r²SCAN+rVV10 run on amorphous SiO₂ surface with 4.1 OH groups per nm², band of the bend of OH bonded to Si (mixed with the motion of the slab's own bonds; the lower in wavenumber of 2 such; one mode per cell) at the reacting site before the step O-H* + SiHCl3 → O-SiHCl2* + HCl, in-plane cell area of 1.5 nm² (remark: one small patch, and a learned potential made the glass; less sure, as it couples to atoms that were held) finished: share of the named motion in the band = 70 %
r²SCAN+rVV10 run on β-Si3N4(0001) with 6.0 NH2 and 6.0 NH per nm², band of the scissor of CH2 bonded to C and N (mixed with the antisymmetric deformation of CH3 bonded to C; the lower in wavenumber of 2 such; one mode per cell) at the reacting site before the step N-Hf(NH2)(NEtMe)2* + NH3 → N-Hf(NH2)2(NEtMe)* + HNEtMe (earlier: Hf(NEtMe)4 binds at N-H and loses NEtMe as HNEtMe, then NH3 replaces the grafted group's NEtMe with NH2, releasing HNEtMe), 1.5 nm² cell finished: share of the named motion in the band = 74 %